First-principles data

- GaZn3Y2La2 (space group R3m, No. 160): PET-OMat-S (machine-learned potential) formation enthalpy -0.40 eV per atom
- spinel MnO2, neutral point defect V_O, supercell of 24 atoms: PBEsol+DMFT (remark: not the ground state) maximum PM-phase persistent d-shell moment 3.396 μ_B, max. instantaneous d moment 3.570 μ_B